DFT results

Q: What does rev-vdW-DF2 give for CaI$_{6}$MgV (space group P312)?
A: The largest spin moment on one atom is 2.579 μB.

Q: What does DFT-r2SCAN give for ordered Sn$_{0.5}$Ge$_{0.5}$O$_{2}$ (space group Pmmm) (+4.5% uniaxial strain along [100], other dimensions held)?
A: The energy relative to the unstrained cell is 28.92 meV/atom and the uniaxial stress, positive in tension is 18.05 GPa.

Q: What does N12 give for rock salt strontium oxide (space group Fm$\bar{3}$m) (+2.4% shear strain between [001] and [110])?
A: The energy relative to the unstrained cell is 1.715 meV/atom and the shear stress is 1.369 GPa.

Task: estimate the r²SCAN-L result for BaKSb (space group F$\bar{4}$3m) (remark: doubtful).
Answer: hole mass (harmonic mean over directions) 1.248 m_e

Q: What does PBEsol+DMFT give for KMnS$_{2}$ (space group I$\bar{4}$m2) (remark: not the ground state)?
A: The largest lasting moment of a d shell in the paramagnet is 3.503 μB and the largest instantaneous moment of a d shell is 3.724 μB.

Q: What does DFT-r2SCAN give for BeSeTe$_{4}$Zn$_{4}$ (space group R3m)?
A: The density is 5.447 g/cm³, the mean distance to the nearest neighbour is 2.529 Å, the lattice constant a is 4.201 Å, the lattice constant c is 51.45 Å and the mean distance from the Be site to its 4 nearest neighbours is 2.514 Å.

Task: estimate the DFT-HSE06 result for Cs$_{2}$I$_{6}$Po (space group I4/m) (+1.5% biaxial strain in the (001) plane).
Answer: computed smallest direct gap 2.333 eV

Task: estimate the r²SCAN+D3(BJ) result for HMgPRa (space group P3m1) (-0.5% biaxial strain in the (0001) plane).
Answer: static dielectric constant 13.6

Q: What does DD-RSH-CAM give for Li2HgSiS3Te (space group Cm)?
A: The computed smallest direct gap is 2.777 eV.

Q: What does DFT-r2SCAN give for Sn5SSe3Te (space group R3m) (+1.5% uniaxial strain along [0001])?
A: The lattice constant a is 4.248 Å, the lattice constant c is 54.65 Å, the density is 5.775 g/cm³, the mean distance to the nearest neighbour is 2.882 Å, the shortest distance from Se to its first shell of neighbours is 2.866 Å and the longest distance from Se to its first shell of neighbours is 3.247 Å.

Task: estimate the DFT-r2SCAN result for rock salt zinc telluride.
Answer: density 6.817 g/cm³, mean distance to the nearest neighbour 2.864 Å, lattice constant a 5.729 Å and mean distance from the Zn site to its 6 nearest neighbours 2.864 Å
Experiment gives ZnTe (F-43m) a density of 5.64 g/cm³ (300 K).

Q: What does MACE-MPA-0 (machine-learned potential) give for O$_{3}$SrZn$_{2}$ (space group Immm)?
A: The shear modulus (Hill average) is 56.24 GPa, the Young's modulus (Hill average) is 145.8 GPa, the Poisson's ratio (Hill average) is 0.296, the longitudinal speed of sound in a polycrystal is 5.816 km/s, the transverse speed of sound in a polycrystal is 3.132 km/s and the elastic Debye temperature is 444.3 K.